Computed values

With r²SCAN+D3(BJ), we obtain for AlBP2 (R3m) an elastic-constant Debye temperature T_D of 718.6 K.
With PET-MAD-S 1.6 (machine-learned potential), we obtain for Ru3Cr3P2 (Pm) (+2% biaxial strain in the (010) plane) a volume of 12.9 A^3/atom.
With r2SCAN, we obtain for VFeCo2O6 (P-1) a highest spin moment of any atom of 4.030 μB.
Calculations on SrCdZnAs2 (P3m1) (+2% biaxial strain in the (0001) plane) with SevenNet-l3i5 (machine-learned potential) (remark: without LO-TO splitting) yield a highest phonon wavenumber at q = 0 (without LO–TO splitting) of 162 cm^-1.
Calculations on TiVO4 (I-4m2) (at 8 GPa) with LAK yield a net magnetization of 0.17 Bohr magnetons per atom.
Calculations on Ti3PtSi4 (P21/m) (+2.4% uniaxial strain along [100]) with PBE yield a DOS near E_F (about ±0.4 eV) of 0.524 states/eV per atom, a strain energy per atom of 1.905 meV atom⁻¹ and a longitudinal stress in uniaxial tension (+) or compression (−) of 1.718 GPa.
Calculations on TaSbO5 (I4mm) (at 2.5 GPa) with PBEsol yield a calculated electronic band gap of 2.16 eV.
Calculations on SnCu2Co (Pmmn) with PBEsol yield a calculated electronic band gap of 0.00 eV.